{"formula": "ThIrGa", "sg": "P31m, no. 157", "case": "Ag replacing Ir (Ag_Ir) (next to 3 Ga and 6 Th), 1/9 substitution", "xc": "DFT (PBEsol)", "substitution energy E_sub [eV]": 1.6}
{"formula": "wurtzite boron nitride", "case": "O replacing N (O_N), 1/18 substitution", "xc": "PW91", "remark": "doubtful: it includes the strain energy of another functional's geometry", "substitution energy E_sub [eV]": 3.1}
{"formula": "Zn2BVAs4", "sg": "I-4, no. 82", "case": "Ge replacing B (Ge_B), 1/4 substitution", "xc": "DFT (PBEsol)", "substitution energy E_sub [eV]": -0.7}
{"formula": "MoReS2Te2", "sg": "Imm2", "case": "As substituting for S (next to 2 Mo and 1 Re), 1 in 8", "xc": "vdW-DF2", "remark": "doubtful: it includes the strain energy of another functional's geometry", "substitution energy E_sub [eV]": 1.8}
{"formula": "Zr2SnSiO8", "sg": "I-4m2, no. 119", "case": "Ga replacing Si (Ga_Si), 1/4 substitution", "xc": "PET-OMat-S (machine-learned potential)", "substitution energy E_sub [eV]": 4.5}
{"formula": "Ga5AlPAs5", "sg": "Pm, no. 6", "case": "Fe replacing Ga (Fe_Ga) (site 1 of 5), 1/10 substitution", "xc": "PET-OMat-S (machine-learned potential)", "substitution energy E_sub [eV]": 1.7}
{"formula": "In3PAs2", "sg": "Pmm2, no. 25", "case": "Se replacing P (Se_P), 1/4 substitution", "xc": "r2SCAN meta-GGA", "remark": "doubtful", "substitution energy E_sub [eV]": 0.0}
{"formula": "rocksalt stannous telluride", "sg": "Fm-3m, no. 225", "case": "Al replacing Sn (Al_Sn), 1/16 substitution", "xc": "PET-OMat-S (machine-learned potential)", "substitution energy E_sub [eV]": 0.4}
{"formula": "ordered Ge0.625Si0.375", "sg": "P3m1, no. 156", "case": "As replacing Ge (As_Ge) (site 4 of 5), 1/45 substitution", "xc": "DFT (PBEsol)", "remark": "doubtful: it includes the strain energy of another functional's geometry", "substitution energy E_sub [eV]": 0.4}
{"formula": "CrMoN2", "sg": "P6_3/mmc, no. 194", "case": "Sn replacing Mo (Sn_Mo), 1/8 substitution", "xc": "DFT-LDA", "remark": "doubtful: it includes the strain energy of another functional's geometry", "substitution energy E_sub [eV]": 4.9}
{"formula": "La2Pt3AuSi4", "sg": "C2", "case": "Ge substituting for Si (site 1 of 2), 1 in 12", "xc": "DFT (PBE)", "remark": "doubtful: it includes the strain energy of another functional's geometry", "substitution energy E_sub [eV]": 0.4}
{"formula": "wurtzite zinc monosulfide", "sg": "P6_3mc, no. 186", "case": "Br replacing S (Br_S), 1/18 substitution", "xc": "SevenNet-l3i5 (machine-learned potential)", "substitution energy E_sub [eV]": 0.3}
{"formula": "antifluorite diiridium phosphide", "case": "C replacing P (C_P), 1/8 substitution", "xc": "DFT (PBE)", "substitution energy E_sub [eV]": 4.1}
{"formula": "cubic Laves phase HfW2", "case": "vanadium replacing Hf, 1/8 substitution", "xc": "DFT (PBE)", "substitution energy E_sub [eV]": 1.7}
{"formula": "InAl3PAs3", "sg": "Cm, no. 8", "case": "Mg replacing In (Mg_In), 1/4 substitution", "xc": "PET-OMat-S (machine-learned potential)", "substitution energy E_sub [eV]": -0.1}
{"formula": "Ga2InAsSb2", "sg": "P3m1, no. 156", "case": "Te replacing Sb (Te_Sb) (next to 1 Ga and 3 In), 1/8 substitution", "xc": "r2SCAN meta-GGA", "remark": "doubtful: it includes the strain energy of another functional's geometry", "substitution energy E_sub [eV]": -0.1}